Simulation summary

- a free-standing (100) film of 9 cation layers cut from rock salt (Fm-3m) GaN, bare: r²SCAN+rVV10 (remark: not checked against measurements) surface stress f along the 2.98 Å cell axis (f > 0 for tension) 4.12 N/m, surface stress τ transverse to the 2.98 Å unit-cell edge (τ > 0 tensile) 4.11 N/m, shear surface stress abs(f12) (axis 1 along the 2.98 Å lattice vector) 0.00 N/m